Simulation summary

| Compound | Symmetry | Functional | Remark | Formation enthalpy [eV atom⁻¹] |
|---|---|---|---|---|
| InSbSSe$_{2}$ | P3m1, trigonal | RPA@r²SCAN | - | -0.48 |
| Lu$_{2}$C$_{2}$N$_{4}$O | C2/c, monoclinic | r²SCAN | - | -1.46 |
| Ca$_{3}$LaS$_{4}$ (calcium lanthanum sulfide) | Cmmm, orthorhombic | PET-OMAD-S (machine-learned potential) | - | -2.15 |
| ordered SnSTe$_{0.5}$Se$_{0.5}$ | Pmc2$_{1}$, orthorhombic | r²SCAN+D3(BJ) | - | -0.40 |
| intermetallic Mg$_{3}$HfTi$_{2}$Cu$_{6}$ | Cmmm, orthorhombic | MACE-MPA-0 (machine-learned potential) | - | -0.10 |
| MoBiF6 | R-3 | WC | doubtful: it includes the strain energy of another functional's geometry | -2.28 |
| Ti$_{7}$P$_{3}$ (titanium phosphide) | P6$_{3}$mc, hexagonal | PET-OMat-S (machine-learned potential) | - | -0.95 |
| BiInTe$_{3}$ (bismuth indium telluride) | R3m, rhombohedral | optB86b-vdW | doubtful: it includes the strain energy of another functional's geometry | -0.22 |
| intermetallic BaLiBi | P6$_{3}$/mmc, hexagonal | r²SCAN | - | -1.03 |
| ordered Zn$_{0.5}$Cd$_{0.5}$S$_{0.25}$Se$_{0.5}$Te$_{0.25}$ | Amm2, orthorhombic | GGA-PBEsol | - | -0.54 |
| HfCo4Ge3 | I4/mmm | AM05 | - | -0.34 |
| intermetallic SrIr$_{3}$In$_{2}$ | P6/mmm, hexagonal | r²SCAN+rVV10 | doubtful: it includes the strain energy of another functional's geometry | -0.24 |
| Na2Li2RhO4 | C2/m | optB88-vdW | doubtful: it includes the strain energy of another functional's geometry | -1.70 |
| KIrS$_{2}$ (potassium iridium sulfide) | P6$_{3}$/mmc, hexagonal | PET-OMat-S (machine-learned potential) | - | -0.70 |
| LuPt$_{2}$Ge$_{2}$ (lutetium platinum germanide) | I4/mmm, tetragonal | PET-OMat-S (machine-learned potential) | - | -0.72 |
| NaSnTe$_{2}$ (sodium tin telluride) | I4/mcm, tetragonal | optB86b-vdW | doubtful: it includes the strain energy of another functional's geometry | -0.46 |